tantalum molybdenum tungsten selenide (Ta2MoWSe8) (Pm) / BEEF-vdW / density of states within about 0.4 eV of the Fermi level 0.377 states/eV per atom
ZrGeO4 (I41/a) / PBEsol / elastic constant C44 74.24 GPa / Poisson's ratio (Hill average) 0.321 / longitudinal speed of sound in a polycrystal 7.538 km/s / transverse speed of sound in a polycrystal 3.874 km/s / elastic Debye temperature 591.8 K
Nb-Pt compound NbPt2 (Immm) / HSE06 / density of states within about 0.4 eV of the Fermi level 0.426 states/eV per atom
zinc bismuth fluoride (ZnBi2F12) (P-1), sheet, layer number N = 1 / rVV10 / electron affinity 8.43 eV
Cs2UI6 (Fm-3m) / PBEsol+U / largest spin moment on one atom 2.176 μB
cadmium zinc sulfide (Cd5ZnS6) (Pm), neutral V(Cd) (site 2 of 5), simulation box of 24 atoms / r2SCAN / mean outward shift of the defect site's first shell of neighbours -0.047 Å / largest shift of a host atom 0.099 Å
W3MoSe6Te2 (Imm2), neutral Mo(Te), simulation box of 24 atoms / PBEsol / net spin moment of the cell 2 μB / largest spin moment on one atom 1.853 μB
Pt4NiCu11 (Fmmm), Au substituting for Cu (site 5 of 5), 1 in 22 / r²SCAN+SOC / density of states within about 0.4 eV of the Fermi level 0.614 states/eV per atom
titanium rhodium arsenide (TiRhAs) (Pnma) / WC (remark: doubtful: the average over energy may be far from the value at the Fermi level itself, and can even change the other way) / density of states within about 0.4 eV of the Fermi level 0.479 states/eV per atom
Mo-V-Co compound Mo2V3Co (R-3m) / WC / volume 13.3 Å³/atom
niobium silicide (Nb5Si4) (P6_3/mcm), neutral V(Si) (8-fold site), niobium-rich, 36 atoms/cell / HSE06 (remark: doubtful: it includes the strain energy of another functional's geometry) / formation energy -1.56 eV
calcium scandium aluminum selenide (Ca2Sc2AlSe6) (C2/m) / r2SCAN / calculated band gap 0.00 eV
nickel vanadium phosphide (Ni2VP3) (Pmc2_1), (110) surface, slab thickness = 9.0 Å / r2SCAN / calculated band gap 0.00 eV
delafossite PdCoO2 (R-3m), Nb(Co), 25% Nb-doped / PBEsol / lattice constant a 2.871 Å / lattice constant c 18.06 Å / mean distance from the doped site to its 6 nearest neighbours 2.031 Å / change in volume per atom 6.546 %
cobalt germanide (CoGe2) (I4/mcm) / LDA (remark: doubtful: it includes the strain energy of another functional's geometry) / formation energy -0.24 eV/atom
GeI2 (R-3m) / LDA / mean electron effective mass 0.28 m_e